DFT results

Within PBE, TaVN₂ (tantalum vanadium nitride) (P3m1, No. 156) is found to have a formation energy of -0.81 eV/atom.

RbBr3 (I4/mmm) was studied in PET-MAD-S 1.6 (machine-learned potential), where its formation energy equals -0.87 eV/atom. Measurements on RbBr3 (Pnma) find a formation enthalpy of -100 kcal/mol, or -1.084 eV/atom (298 K).